r2SCAN-D4//PBE0-D3(BJ) gives the gas-phase reaction MoOBr4 + H2 → Mo(O)HBr3 + HBr (remark: not checked against measurements) a HTS − ΣH(separated reactants) at 298 K, one step of 112.9 kJ mol⁻¹.
HSE06 on r2SCAN geometries predicts that an O atom (bonded to 1 In, 1 Ga and 2 Zn at 1.95 to 2.24 Å) in amorphous 3:1:2 indium-gallium-zinc oxide (non-defective cell, melt-quench realization 2) (remark: such values missed their lab check; a learned potential made the glass) has a ¹⁷O quadrupole coupling C_Q (eQV_zz/h) of 1.42 MHz.
PBE0-D3(BJ) on r2SCAN+rVV10 geometries gives one CO molecule in silicon oxycarbide (amorphous, 9 at% C, 0 at% H, model formula Si₄₂C₁₀O₆₄) (remark: not checked against measurements; the glass is a bond-switching model; for the intact gas, which may also react with the glass) a median Ea for permeation (highest transition state on the easiest route through the glass vs. the free gas, n = 5 cells) of 0.49 eV and a migration barrier from the lowest-energy site to the highest saddle point on the most favorable path through the glass, median across 5 simulation cells of 0.84 eV.
r2SCAN meta-GGA gives an additional Ru atom in organosilicate glass (SiCOH) with a 25% fraction of CH₂ bridging groups (in the 0 charge state, mean over the most stable site of each cell) (remark: not checked against measurements; the glass is a bond-switching model) a dissolution energy relative to bulk Ru of 4.31 eV and a formation energy with μ_Ru set to the energy of an isolated Ru atom of -1.96 eV.
HSE06-D3(BJ)//r2SCAN+rVV10 predicts that the etch step (*O)3SiF + CH3F(g) → (*O)2SiF2 + *OCH3 (CH3F breaking the Si-O back bond) on OH-terminated SiO₂(101) (α-cristobalite, single silanols, 4.9 OH nm⁻²) (in-plane cell area of 1.63 nm²) has a calculated band gap of the thin slab before the reaction step, including surface states of 7.75 eV, a slab HOMO energy vs. vacuum before the reaction step of -9.15 eV, an E_LUMO − E_vac of the slab before reaction of -1.40 eV, a calculated Eg of the thin slab at the TS, surface states included of 4.31 eV and a calculated bandgap of the thin slab with surface states in the adsorbed-product configuration of 7.11 eV.
rev-vdW-DF2 predicts that the band of the twist of CH2 bonded to C and N (the lower in wavenumber of 2 such; one mode per cell) at the reacting site after the step Hf(NEtMe)4 → Hf(NEtMe)3* + NEtMe* on clean β-Si₃N₄(0001) slab (simulation cell of 1.5 nm²) (remark: not checked against measurements; the product may have lower forms) has an IIR per cell (E ⊥ surface) of 0.3 km/mol.
RPBE predicts that cobalt-vacancy-assisted migration of cobalt-site aluminum in fluorite-type CoSi₂ [Fm3̄m] (path: the lowest for long-range travel) (remark: a rival form or path lies close; not checked against measurements) has a migration volume (positive if pressure raises the barrier) of 5.1 Å3, a minimum ∂Em/∂ε_biax over orientations, (001) plane, tensile strain positive of -115 meV/%, a maximum ∂Em/∂ε_biax over orientations, (001) plane, tensile strain positive of 21 meV/%, a minimum strain derivative of the migration barrier over orientations, uniaxial stress along [100] (tensile strain positive) of -50 meV/% and a highest change in migration barrier per unit tensile strain over all orientations, uniaxial stress along [100] of 33 meV/%.
PBEsol on r2SCAN geometries gives a ruthenium substitutional on aluminum in Al₃Sc [Pm3̄m] (rich conditions defined by equilibrium with the elemental solids or by vacancy formation energies falling to zero, other intermetallic or compound phases disregarded) (remark: not checked against measurements) a dissolution energy of Ru from bulk Ru (Al-rich) of -0.36 eV and a dissolution energy of Ru from bulk Ru (Sc-rich) of -0.99 eV.
rev-vdW-DF2 predicts that the reaction Rh(hfac)(CO)2(g) + 9/2 HCHO(g) → Rh(s) + 3/2 C2H2(g) + 17/2 CO(g) + 1/2 H2(g) + 6 HF(g) (hfac: hexafluoroacetylacetonate) (remark: this method missed its lab check, putting depositions too far uphill) has a reaction energy (electronic) of 5.54 eV, a ΔG at 200 °C with each gas at 1 bar of -3.06 eV, a ΔG at 300 °C with each gas at 1 bar of -4.70 eV and a ΔG at 400 °C with each gas at 1 bar of -6.34 eV.
GGA-PBEsol gives Al [Fm3̄m] (compressive loading in the [111] direction, uniaxial stress state) a true compressive stress at 12% compression of 13.8 GPa.
optB86b-vdW on r2SCAN geometries gives lithium at an interstitial site in Ti₅Si₃ [P6₃/mcm] (remark: not checked against measurements) a dissolution energy of Li, referenced to bulk Li of 1.84 eV.
PBEsol ΔSCF on r2SCAN+rVV10 geometries predicts that an N atom (bonded to 2 C and Hf, and to 2 Mo of the surface) of intact adsorbed Hf(NMe2)4 on Mo(110) slab with a p(2×1) array of O adatoms in threefold-coordinated hollows (½ monolayer) (areal coverage of 0.89 per square nanometer) (remark: not checked against measurements; partly dissociated, with a bond stretched by over 18%; at best metastable, as a reacted form is lower) has a binding-energy shift ΔEB of the N 1s level from that of N bound to 2 C and Hf in gaseous Hf[N(CH3)2]4 after addition of the adsorbate-free surface's work function φ of 0.64 eV.